Computed values

We ran LDA on tetragonal CaIn7MgSr [#115] and found that its density of electronic states g(E) within roughly 0.4 eV on either side of the Fermi level is 0.334 states/eV per atom.
When NaGaCr2O8 [C2/m] (+3.6% biaxial strain in the (100) plane, other dimensions held) is calculated with r²SCAN, the conduction-band effective mass is 2.50 m_0.
When monoclinic Co5Ta [#12] is calculated with PBEsol, the longitudinal wave velocity of the polycrystalline aggregate is 5.719 km/s, the transverse elastic wave velocity in the polycrystal is 3.004 km/s and the Debye temperature from elastic wave velocities is 445.5 K.
We ran SevenNet-0 (machine-learned potential) on orthorhombic Pb2S3Sn [#59] and found that its volume per atom is 27 Å³ per atom.